Calculated properties

According to PBE0, CuRb2Cl4 (Cmce) has a calculated bandgap energy of 3.51 eV.
According to SCAN, Bi2SrO6 (P-31m) has a calculated bandgap energy of 1.66 eV. In experiments on it, the optical gap is 1.93 eV (diffuse reflectance).